DFT results

α-cristobalite SiO2(101) with 4.9 single silanols per nm², gain peak (mostly the antisymmetric Si-O stretch of O bonded to two Si) in the infrared difference spectrum (after less before, reacting groups only, field normal to the surface, 20 cm-1 line width) of the step O-SiMe3* + SiH2(NEt2)2 → O-SiH2(NEt2)* + SiMe3(NEt2) (earlier: SiMe3(NMe2) binds at O-H and loses NMe2 as HNMe2), 1.6 nm² cell by r2SCAN+rVV10 (remark: not checked against measurements; the product may have lower forms) → height-matched single-line IR intensity gained per simulation cell 310 km/mol
Si(100)-(2×1):H with one H bonded to each Si of every dimer, gain peak (mostly the O-C stretch of CH3 bonded to O) in the infrared difference spectrum (after less before, reacting groups only, field normal to the surface, 20 cm-1 line width) of the step Si-H* + Hf(OMe)4 → Si-Hf(OMe)3* + MeOH, A_cell = 1.2 nm² by r2SCAN+rVV10 (remark: not checked against measurements; the product may have lower forms) → height-matched single-line IR intensity gained per simulation cell 100 km/mol